Computed values

crystal & space group & functional & site-resolved magnetic moment (Pt) [μ_B] \\
\hline
orthorhombic Ti$_6$Fe$_5$Pt & Cmmm, no. 65 & r²SCAN & 0.13 \\